Simulation summary

Task: estimate the Boltzmann equation in PET-MAD, on a structure that the potential relaxed and DFT didn't result for Pb2MgWO6 (space group Pmn21) (temperature: 300).
Answer: relative coherence contribution to the lattice thermal conductivity at room temperature (BTE, machine-learned potential) 36 %, proportion of heat-carrying phonon scattering due to 4-phonon interactions at room temperature (Peierls-Boltzmann equation, machine-learning force field) 12 % and κ-weighted median phonon MFP (MLIP, BTE, 300 K) 3.2 nm

Q: What does Boltzmann equation in PET-MAD, on a structure that the potential relaxed and DFT didn't give for delafossite CuInO2 (space group No. 166) (temperature: 300)?
A: The relative coherence contribution to the lattice thermal conductivity at room temperature (BTE, machine-learned potential) is 1 %, the proportion of heat-carrying phonon scattering due to 4-phonon interactions at room temperature (Peierls-Boltzmann equation, machine-learning force field) is 8 % and the κ-weighted median phonon MFP (MLIP, BTE, 300 K) is 64.2 nm.

Task: estimate the Boltzmann equation in PET-MAD, on a structure that the potential relaxed and DFT didn't result for KTcO4 (space group No. 88) (temperature: 300).
Answer: relative coherence contribution to the lattice thermal conductivity at room temperature (BTE, machine-learned potential) 23 %, proportion of heat-carrying phonon scattering due to 4-phonon interactions at room temperature (Peierls-Boltzmann equation, machine-learning force field) 26 % and κ-weighted median phonon MFP (MLIP, BTE, 300 K) 6.5 nm

Q: What does Boltzmann equation in PET-OMat, on a structure that the potential relaxed and DFT didn't give for Sc2NiSb2 (space group No. 115) (temperature: 300, grain: 50)?
A: The relative coherence contribution to the lattice thermal conductivity at room temperature (BTE, machine-learned potential) is 1 %, the proportion of heat-carrying phonon scattering due to 4-phonon interactions at room temperature (Peierls-Boltzmann equation, machine-learning force field) is 6 %, the κ-weighted median phonon MFP (MLIP, BTE, 300 K) is 41.2 nm and the κl,avg (grain size 50 nm, 300 K, MLIP-BTE) is 3.66 W/(m·K).

Task: estimate the Boltzmann equation in PET-MAD, on a structure that the potential relaxed and DFT didn't result for RbAlSe2 (space group No. 15) (temperature: 300).
Answer: relative coherence contribution to the lattice thermal conductivity at room temperature (BTE, machine-learned potential) 12 %, proportion of heat-carrying phonon scattering due to 4-phonon interactions at room temperature (Peierls-Boltzmann equation, machine-learning force field) 17 % and κ-weighted median phonon MFP (MLIP, BTE, 300 K) 4.3 nm

Task: estimate the Boltzmann equation in PET-MAD, on a structure that the potential relaxed and DFT didn't result for Ba2CdAs2 (space group No. 36) (temperature: 300).
Answer: relative coherence contribution to the lattice thermal conductivity at room temperature (BTE, machine-learned potential) 10 %, proportion of heat-carrying phonon scattering due to 4-phonon interactions at room temperature (Peierls-Boltzmann equation, machine-learning force field) 7 % and κ-weighted median phonon MFP (MLIP, BTE, 300 K) 21.7 nm

Q: What does Boltzmann equation in PET-MAD, on a structure that the potential relaxed and DFT didn't give for NaNbTeS (space group No. 186) (temperature: 300)?
A: The relative coherence contribution to the lattice thermal conductivity at room temperature (BTE, machine-learned potential) is 1 %, the proportion of heat-carrying phonon scattering due to 4-phonon interactions at room temperature (Peierls-Boltzmann equation, machine-learning force field) is 5 % and the κ-weighted median phonon MFP (MLIP, BTE, 300 K) is 35.1 nm.

Task: estimate the Boltzmann equation in PET-MAD, on a structure that the potential relaxed and DFT didn't result for ZnTlSb (space group No. 14) (temperature: 300).
Answer: relative coherence contribution to the lattice thermal conductivity at room temperature (BTE, machine-learned potential) 15 %, proportion of heat-carrying phonon scattering due to 4-phonon interactions at room temperature (Peierls-Boltzmann equation, machine-learning force field) 14 % and κ-weighted median phonon MFP (MLIP, BTE, 300 K) 31.2 nm

Q: What does Boltzmann equation in PET-MAD, on a structure that the potential relaxed and DFT didn't give for LuF3 (space group P63/m) (temperature: 300)?
A: The relative coherence contribution to the lattice thermal conductivity at room temperature (BTE, machine-learned potential) is 5 %, the proportion of heat-carrying phonon scattering due to 4-phonon interactions at room temperature (Peierls-Boltzmann equation, machine-learning force field) is 5 % and the κ-weighted median phonon MFP (MLIP, BTE, 300 K) is 24.8 nm.

Task: estimate the Boltzmann equation in PET-MAD, on a structure that the potential relaxed and DFT didn't result for LiCu2VS4 (space group No. 111) (temperature: 300).
Answer: relative coherence contribution to the lattice thermal conductivity at room temperature (BTE, machine-learned potential) 3 %, proportion of heat-carrying phonon scattering due to 4-phonon interactions at room temperature (Peierls-Boltzmann equation, machine-learning force field) 16 % and κ-weighted median phonon MFP (MLIP, BTE, 300 K) 38.8 nm

Q: What does Boltzmann equation in PET-MAD, on a structure that the potential relaxed and DFT didn't give for YInTe3 (space group R3m) (temperature: 300)?
A: The relative coherence contribution to the lattice thermal conductivity at room temperature (BTE, machine-learned potential) is 1 %, the proportion of heat-carrying phonon scattering due to 4-phonon interactions at room temperature (Peierls-Boltzmann equation, machine-learning force field) is 10 % and the κ-weighted median phonon MFP (MLIP, BTE, 300 K) is 46.7 nm.

Q: What does Boltzmann equation in PET-OMat, on a structure that the potential relaxed and DFT didn't give for Cu2AuVS4 (space group No. 111) (temperature: 300)?
A: The relative coherence contribution to the lattice thermal conductivity at room temperature (BTE, machine-learned potential) is 5 %, the proportion of heat-carrying phonon scattering due to 4-phonon interactions at room temperature (Peierls-Boltzmann equation, machine-learning force field) is 29 % and the κ-weighted median phonon MFP (MLIP, BTE, 300 K) is 81.2 nm.